{"compound": "NaO3I", "space_group": "P2_13, #198", "method": "PBE+D4", "remark": "doubtful", "average electron effective mass [m_0]": 1.47}
{"compound": "barium carbonate", "space_group": "C2/m, #12", "system": "(100) slab, d_slab = 10.1 Å", "method": "GGA-PBEsol", "mean nearest-neighbor separation [angstrom]": 1.558, "vertical distance between the film's topmost and bottommost nuclei [angstrom]": 8.585, "min. internuclear distance [angstrom]": 1.265}